At the PBEsol on r2SCAN+rVV10 geometries level, a vacuum-separated ZrO2 (101) slab containing 5 cation planes and constructed from the tetragonal structure (space group P42/nmc) (top and bottom surfaces each with 1 NH3 added per 45 Å², Miller indices of the 3.6 × 3.6 × 5.2 Å cell) (remark: not checked against measurements) shows an E_surf (mean of both faces, relative to the crystal and free NH3 at 0 K) of 0.8 J/m^2, a total energy referenced to the bulk monoclinic (P21/c) crystal and isolated NH3 molecules at T = 0 K of 293.3 meV per cation, a polymorph energy of the bulk from which the slab was cut, measured from the monoclinic (P21/c) bulk of 78.7 meV per cation and an adsorption energy per NH3 relative to the bare film (negative if favorable) of -1.234 eV. According to PBEsol on r2SCAN+rVV10 geometries, an antipolar Pbca Hf0.5Zr0.5O2 (100) slab in vacuum (6 cation layers) (indexed with a = 10.0 Å, b = 5.2 Å, c = 5.1 Å, alternating Hf/Zr planes, (1×2) surface cell, unpassivated) (remark: not checked against measurements) has an E_surf (mean of both faces) of 1.8 J/m^2, an energy difference E − Em (m: bulk monoclinic P21/c phase) of 545.6 meV per cation, a polymorph energy of the bulk from which the slab was cut, measured from the monoclinic (P21/c) bulk of 40.9 meV per cation and a magnitude of the vacuum-level step across the film of 0.00 eV.